Calculated properties

- intermediate in the aqueous cleavage of the Ti-N bond of Ti(OH)3-NHTi(OH)3 (a cluster model of the oxidised surface of a nitride of Ti) by acetic acid, 3 further explicit waters, etchant at 1 mol/L, a path on which the metal first binds the new group; at this point: with the bond whole and a new group other than water on the metal: ωB97M-V/SMD//B3LYP-D4 Ti-N Wiberg bond order (bond to the leaving group) 0.49